Formula & Symmetry & Theory & Remark & Result \\
\hline
Au2NiSn & R3m & PBEsol & - & density of states within about 0.2 eV of the Fermi energy 0.545 states/eV per atom; average vF 6.223 10⁵ m/s \\
rhombohedral ZrCo5Al2 & R-3m & HISS & doubtful: the run may have ended in a false, metastable or unconverged electronic or spin state & density of states within about 0.2 eV of the Fermi energy 0.293 states/eV per atom; spin polarization near EF 1.92 %; max. atomic spin moment ms 1.944 Bohr magnetons \\